wurtzite AlN in P63mc, Ge on N's site, charge 0, spin 1/2, about C1 symmetry, nucleus: Al with 3 N at 1.85 to 1.89 Å and 1 Ge at 2.27 Å, 2.27 Å from the atom with the most spin / DD-PBE0 on HSE06 geometries (remark: the isotropic part lacks core polarization) / isotropic component of the aluminum-27 hyperfine interaction: 74.9 MHz / axial hyperfine coupling constant b of ²⁷Al with A∥ = a + 2b: 14.1 MHz
alpha-Al2O3 in R-3c, Y on Al's site, charge +1, spin 1/2, about C1 symmetry, nucleus: Al with 5 O at 1.79 to 2.00 Å, 2.34 Å from the atom with the most spin / r2SCAN on HSE06 geometries (remark: the isotropic part lacks core polarization) / isotropic component of the aluminum-27 hyperfine interaction: -13.0 MHz / axial hyperfine coupling constant b of ²⁷Al with A∥ = a + 2b: 0.40 MHz